We ran r2SCAN meta-GGA on CsNdS2 in No. 194 and found that its formation energy per atom is -2.12 eV/atom.
We ran r2SCAN meta-GGA on the (302) surface of monoclinic LaPt2Ge2 in No. 14 and found that its surface formation energy is 1.13 J/m^2.